First-principles data

We ran r2SCAN+rVV10 on the reaction ZrCp(NMe2)3 → Zr(C5H5)(NMe2)2* + NMe2* (ZrCp(NMe2)3 = (cyclopentadienyl)tris(dimethylamido)zirconium) on bare (100) face of TiN (supercell area of 1.16 nm²) (remark: a structure isn't fully relaxed; crowded by its periodic images) and found that its Zr-N distance at the transition state (a bond that the reaction breaks) is 3.66 Å, its lower bound on the transition state's imaginary frequency is 177 cm-1 and its zero-point correction to the transition-state energy (relative to the separated reactants) is 0.11 eV.
When the reaction O-H* + Si(nPr)Cl3 → O-Si(nPr)Cl2* + HCl (Si(nPr)Cl3 = trichloro(propyl)silane) on non-crystalline Al2O3 with 7.2 surface OH groups per square nanometer (supercell area of 1.11 nm²) is calculated with HSE06-D3(BJ)//r2SCAN+rVV10 (remark: r2SCAN+rVV10 missed its lab check on barriers; a lower path may exist; an adduct forms first, over the path's highest saddle; one patch of a glass that a learned potential made; other bonds change too; the slab has a lower form), the transition-state energy (relative to the separated reactants, after an earlier step) is -0.90 eV.
We ran rev-vdW-DF2//r2SCAN+rVV10 on the reaction O-H* + Ru(PhEt)(Et-chd) → O-Ru(Et-chd)(PhEt·H)* (Ru(PhEt)(Et-chd) = (1-ethyl-1,4-cyclohexadiene)(ethylbenzene)ruthenium) on non-crystalline InGaZnO4 with 6.9 surface OH groups per square nanometer (supercell area of 1.16 nm²) (remark: r2SCAN+rVV10 missed its lab check on barriers; a higher saddle may lie on the way; a lower path may exist; an unconfirmed saddle; crowded by its periodic images; one patch of a glass that a learned potential made; the slab has a lower form) and found that its activation barrier (from the adsorbed state) is 1.33 eV and its transition-state energy (relative to the separated reactants) is 0.30 eV.
When the reaction O-[C3H9Si]* + Cu(hfac)2 → O-Cu(hfac)* + [C3H9Si]hfac (Cu(hfac)2 = bis(hexafluoroacetylacetonato)copper) at a full inhibitor layer of (dimethylamino)trimethylsilane (bound by SiMe3(NMe2) + H* → SiC3H9* + C2H7N; 0.7 per nm²) on methylated amorphous SiO2 as a model for SiOCH, with 2.8 Si–CH3 nm⁻² and 1.4 OH nm⁻² (supercell area of 1.45 nm²) is calculated with r2SCAN+rVV10 (remark: not checked against measurements; an unconfirmed saddle; one patch of a glass that a learned potential made; the slab may have a lower form), the transition-state energy (relative to the separated reactants) is 0.94 eV.
We ran transition-state theory on r2SCAN+rVV10 (no better than guessing on published processes) on the initial uptake of MoO2Cl2 with no inhibitor on bare WC(0001), ending in W versus amorphous HfO2 with 6.7 OH per nm² (precursor partial pressure 10 Pa) (remark: this method missed its lab check on sticking probabilities; first steps on ideal surfaces, not a film's selectivity; one patch of a glass that a learned potential made; this approach missed its lab check on selectivity; uptake on WC(0001) may be too high) and found that its log10 of the uptake rate on WC(0001) over that on HfO2 (250 °C) is 0.0, its log10 of the uptake rate on WC(0001) over that on HfO2 (400 °C) is 0.0 and its log10 of the uptake rate on WC(0001) over that on HfO2 (550 °C) is 0.0.
We ran transition-state theory on optB88-vdW//r2SCAN+rVV10 on the reaction [C4H10O3Si]H* + HfCp(NMe2)3 → [C4H10O3Si]Hf(C5H5)(NMe2)2* + HNMe2 (HfCp(NMe2)3 = (cyclopentadienyl)tris(dimethylamido)hafnium) at a full inhibitor layer of butyltrihydroxysilane (bound by Si(nBu)(OH)3 → SiC4H11O3* + ½ H2; 5.4 per nm²), less one molecule per cell, on pristine W(110) (1.48 nm² surface unit cell, gas-phase pressure of 10 Pa) (remark: not checked against measurements; a product has no bond to the surface, and might desorb; an unconfirmed saddle; the reference layer relaxed to a lower form; with estimated vibrations) and found that its log10 of the reverse rate constant in s⁻¹ (250 °C) is 7.2.
We ran r2SCAN+rVV10 on the reaction [C2H3O2]* + Hf(OiPr)4 → OiPr* + [C2H3O2]Hf(OiPr)3* (Hf(OiPr)4 = tetraisopropoxohafnium) at a full inhibitor layer of acetic acid (bound by AcOH → C2H3O2* + ½ H2; 6.7 per nm²), less one molecule per cell, on pristine Cu(111) (supercell area of 1.48 nm²) (remark: an unconfirmed saddle) and found that its reacting Hf-O distance at the transition state (shorter of two) is 2.11 Å, its reacting Hf-O distance at the transition state (longer of two) is 3.07 Å and its reacting O-Cu distance at the transition state is 1.96 Å.
We ran rev-vdW-DF2//r2SCAN+rVV10 on the reaction Ru(dmbd)(CO)2* + H2 → Ru(dmbd)(CO)2(H2) (which leaves the surface) on amorphous HfO2 with 6.7 OH per nm², carrying the product of Ru(dmbd)(CO)3 → Ru(dmbd)(CO)2* + CO (1.19 nm² cell) (remark: not checked against measurements; one patch of a glass that a learned potential made; the precursor's own reaction is doubtful) and found that its activation barrier (from the adsorbed state) is 0.64 eV, its reaction energy (from the separated reactants to the adsorbed products) is 0.02 eV and its desorption energy of the gaseous product is 0.65 eV.
We ran transition-state theory on r2SCAN+rVV10 on the reaction [C5H6O2]H* + Hf(OtBu)4 → [C5H6O2]Hf(OtBu)3* + tBuOH (Hf(OtBu)4 = tetrakis(tert-butoxo)hafnium) at a full inhibitor layer of acetylacetone (enol) (bound by Hacac → C5H7O2* + ½ H2; 2.5 per nm²) on bare Ru(0001) (1.57 nm² cell, gas at 10 Pa) (remark: not checked against measurements; with estimated vibrations) and found that its log10 of the prefactor of desorption of the gaseous product in s⁻¹ (250 °C) is 18.1.
When the reaction O-H* + Hf(OtBu)4 → O-Hf(OtBu)3* + tBuOH (Hf(OtBu)4 = tetrakis(tert-butoxo)hafnium) on amorphous Si2N2O (1.7 NH2/nm², 3.4 OH/nm², 3.4 NH/nm²) (supercell area of 1.18 nm²) is calculated with HSE06-D3(BJ)//r2SCAN+rVV10 (remark: r2SCAN+rVV10 missed its lab check on barriers; crowded by its periodic images; its edge-sharing tetrahedra may be unusually reactive; one patch of a glass that a learned potential made; the slab has a lower form), the transition-state energy (relative to the separated reactants) is -1.00 eV.
We ran optB88-vdW//r2SCAN+rVV10 on MoCl5 adsorbed on a full inhibitor layer of 1-hexene (bound by BuCHCH2 → BuCHCH2*; 3.3 per nm²), less one molecule per cell, on pristine Mo(110) (supercell area of 1.54 nm²) (remark: not checked against measurements; the inhibitors move aside, over an unknown barrier) and found that its molecular adsorption energy (negative if bound) is -6.00 eV.
We ran rev-vdW-DF2//r2SCAN+rVV10 on the reaction O-H* + Ru(PhEt)(Et-chd) → O-Ru(PhEt)(Et-chd·H)* (Ru(PhEt)(Et-chd) = (1-ethyl-1,4-cyclohexadiene)(ethylbenzene)ruthenium) on 4H-SiC(0001), with one OH on each top Si atom (0.98 nm² cell) (remark: not checked against measurements; on the hexagonally stacked one of this polytype's two terraces) and found that its reaction energy (from the separated reactants to the adsorbed products) is 0.63 eV.
When H2 adsorbed on Cu2O(100), 5.6 bridging OH per nm², as native-oxide model for Cu, with O-WF5* from WF6 + O-H* → O-WF5* + HF (supercell area of 1.43 nm²) is calculated with transition-state theory on rev-vdW-DF2//r2SCAN+rVV10 (remark: not checked against measurements), the log10 of the rate constant of molecular desorption in s⁻¹ (350 °C) is 13.1 and the log10 of the rate constant of molecular desorption in s⁻¹ (450 °C) is 13.0.
When (1-ethyl-1,4-cyclohexadiene)(ethylbenzene)ruthenium adsorbed on OH-terminated a-MoO3 (4.1 OH/nm²) as a model for molybdenum native oxide (supercell area of 1.46 nm²) is calculated with r2SCAN+rVV10 (remark: not checked against measurements; one patch of a glass that a learned potential made), the molecular adsorption energy (negative if bound) is -2.33 eV.
When the reaction Si-H* + MoO2(acac)2 → Si-MoO2(acac)* + Hacac (MoO2(acac)2 = bis(acetylacetonato)dioxomolybdenum) on H-passivated Si(100)-2×1 with each dimer atom bonded to one H (2.36 nm² surface unit cell, gas-phase pressure of 10 Pa) is calculated with transition-state theory on rev-vdW-DF2//r2SCAN+rVV10 (remark: this method missed its lab check on sticking probabilities; with estimated vibrations), the log10 of the rate constant of the reaction from the adsorbed state in s⁻¹ (250 °C) is -7.7.
When the reaction Ge-H* + MoCl5 → Ge-Cl* + MoHCl4 on Si0.5Ge0.5(100)-(2×1):H (1 H per dimer atom) (supercell area of 1.22 nm²) is calculated with optB88-vdW//r2SCAN+rVV10 (remark: not checked against measurements; one random arrangement of the alloy), the reaction energy (from the separated reactants to the adsorbed products) is -0.73 eV, the reaction energy (from the separated reactants to the separated products) is -0.04 eV and the desorption energy of the gaseous product is 0.69 eV.